[rev-vdW-DF2] HF adsorbate on Si-terminated TaSi2(10-12) bearing 15.7 F atoms nm⁻², 1.53 nm² surface supercell (remark: this method missed its lab check on clean surfaces; the surface itself rearranges; the layer rearranges into a lower form than its reference; the layer has a lower arrangement that the search missed; the search may have missed a lower arrangement of the layer; may include a further rebuilding of the surface): adsorption energy E_ads (negative = bound) = -0.25 eV, ΔE_ads relative to the clean surface (positive = weaker adsorption) = -0.03 eV